Simulation summary

Task: estimate the DFT (r2SCAN) result for CaAl2Ge2 (space group P-3m1).
Answer: average DOS within approximately ±0.2 eV of the Fermi level 0.072 states/eV per atom

Q: What does DFT (r2SCAN) give for 4H-silicon carbide (ε_biax = -1.5% in the (0001) plane)?
A: The computed lowest direct bandgap is 3.760 eV.
As measured, unstrained SiC (3C, F-43m) has a smallest direct gap of 6.0 eV (298 K).

Task: estimate the PET-MAD-S 1.6 (machine-learned potential) result for CsLiTeO4 (space group I-4).
Answer: frequency of the lowest Γ-point optical mode (negative values denote imaginary frequencies) 64.29 cm⁻¹

Task: estimate the PET-OMAD-S+D3(BJ) (machine-learned potential) result for chalcopyrite silver gallium sulfide (space group I-42d) (+2% biaxial (001) strain at constant perpendicular cell length).
Answer: ΔE vs. the undeformed cell 8.087 meV atom⁻¹ and average in-plane stress (σ_xx + σ_yy)/2 (tensile > 0) 3.030 GPa

Task: estimate the DFT (PBEsol) result for a nanosheet of Ge2SSe (biaxial in-plane strain ε = +1.5%).
Answer: computed lowest direct bandgap 1.158 eV

Task: estimate the GW (G0W0 from PBE) result for ScAl4GaN6 (space group P3m1).
Answer: computed lowest direct bandgap 4.473 eV

Q: What does DFT (PBE) give for MgSnN2 (magnesium tin nitride) (space group P3m1) (remark: without LO-TO splitting)?
A: The highest-frequency Γ mode without LO–TO splitting is 639 cm⁻¹.

Task: estimate the hybrid DFT (HSE06) result for SbScS2Te (space group Imm2) (remark: doubtful: the k-points may have missed a band edge, or a crossing of bands).
Answer: computed lowest direct bandgap 1.178 eV

Task: estimate the PET-OMat-S (machine-learned potential) result for a nanosheet of Hf2ZrS6 (biaxial in-plane strain ε = +1%).
Answer: ΔE vs. the undeformed cell 2.196 meV atom⁻¹ and average in-plane stress (tensile positive) 0.884 N/m

Q: What does PET-OMat-S+D3(BJ) (machine-learned potential) give for Zr3Si3N8 (space group R-3m)?
A: The formation enthalpy is -1.13 eV atom⁻¹.

Q: What does DFT (r2SCAN) give for Cd4SSe2Te (space group P3m1) (+1.5% biaxial (0001) strain at constant perpendicular cell length)?
A: The ΔE vs. the undeformed cell is 3.856 meV atom⁻¹ and the average in-plane stress (σ_xx + σ_yy)/2 (tensile > 0) is 1.589 GPa.

Task: estimate the PET-OMat-S (machine-learned potential) result for HfVN2 (space group P-6m2).
Answer: frequency of the lowest Γ-point optical mode (negative values denote imaginary frequencies) 164.2 cm⁻¹

Q: What does PET-OMAD-S (machine-learned potential) give for Cs2SnGeI6 (space group P4/m)?
A: The volume is 42.3 Å3/atom.

Q: What does DFT (PBE) give for Zn5Hg2SeTe6 (space group Imm2)?
A: The formation enthalpy is -0.39 eV atom⁻¹.

Q: What does DFT (PBEsol) give for Ge2CoZnS4 (space group P4/mmm)?
A: The average DOS within approximately ±0.2 eV of the Fermi level is 0.511 states/eV per atom and the spin polarization near the Fermi level is -53.84 %.

Q: What does DFT (PBEsol) give for BaCdOS (space group Cmcm) (on the lattice of BaZnOS)?
A: The frequency of the lowest Γ-point optical mode (negative values denote imaginary frequencies) is -76.63 cm⁻¹, the ⟨ε_∞⟩ is 5.905 and the directionally averaged long-wavelength refractive index is 2.430.

Q: What does Stillinger-Weber (force field) give for CdZnSe2 (space group P6_3mc) (ε_biax = -1.5% in the (0001) plane) (remark: without LO-TO splitting)?
A: The highest-frequency Γ mode without LO–TO splitting is 323 cm⁻¹.

Task: estimate the DFT (PBE) result for Ba3W2O8 (space group R-3m) (at the lattice parameters of Ba3Cr2O8) (remark: doubtful).
Answer: average DOS within approximately ±0.4 eV of the Fermi level 0.581 states/eV per atom

Q: What does LAK give for CoFe3 (space group P4/mmm) (remark: doubtful: it includes the strain energy of another functional's geometry)?
A: The formation enthalpy is -0.12 eV atom⁻¹.

Task: estimate the DFT (LDA) result for Li5AgCl6 (space group C2/m).
Answer: a-axis length 18.63 Å, b-axis length 3.563 Å, unit cell dimension c 6.204 Å, density 3.037 g/cm³, average nearest-neighbor distance ⟨d_NN⟩ 2.499 Å and β (conventional cell) 109.3 °

Task: estimate the rigid-ion Morse (force field) result for LiNbO3-type magnesium metastannate (remark: without LO-TO splitting).
Answer: highest-frequency Γ mode without LO–TO splitting 795 cm⁻¹

Task: estimate the MACE-MPA-0+D3(BJ) (machine-learned potential) result for CdScAlO4 (space group R3m).
Answer: volume 12.4 Å3/atom

Task: estimate the PET-OMAD-S (machine-learned potential) result for HfGe2Si3N8 (space group C2).
Answer: volume 10.9 Å3/atom

Task: estimate the RPBE result for ZrTi3N4 (space group Pm-3m) (+1% [001] uniaxial strain).
Answer: average DOS within approximately ±0.2 eV of the Fermi level 0.452 states/eV per atom, ΔE vs. the undeformed cell 1.227 meV atom⁻¹ and longitudinal stress in uniaxial tension (+) or compression (−) 3.880 GPa